Calculated properties

HSE run on luzonite-type Ga3AlAs4, Li substituting for Al, alloy with an ordered atomic arrangement (remark: not converged with the cell's size) finished: zero phonon line (electron capture at charge -1) = 1.41 eV, relaxation energy (electron capture at charge -1) = 0.39 eV, mean phonon energy (electron capture at charge -1) = 26 meV, lower bound on the Huang Rhys factor (electron capture at charge -1) = 15.1, classical barrier to nonradiative capture (electron capture at charge -1) = 0.67 eV, emission peak if radiative (electron capture at charge -1) = 1.02 eV
r2SCAN+rVV10 with HSE06 band edges run on Al4Sb3As (space group P-43m), Ti interstitial, alloy with an ordered atomic arrangement (remark: a lower state may be missing) finished: zero phonon line (electron capture at charge +2) = 1.05 eV, relaxation energy (electron capture at charge +2) = 0.10 eV, emission width at 300 K (electron capture at charge +2) = 0.17 eV